Simulation summary

Mg2ScAg (P4/mmm) by PBEsol (remark: doubtful: the cell and its end members may not have kept one structure) => excess enthalpy over a mechanical mixture of Pm-3m MgSc and Pm-3m MgAg 20.79 meV per atom
Mg4ScAg3 (#229) by LDA (VWN) (remark: doubtful: it includes the strain energy of another functional's geometry) => excess enthalpy over a mechanical mixture of Pm-3m MgSc and Pm-3m MgAg 120.4 meV per atom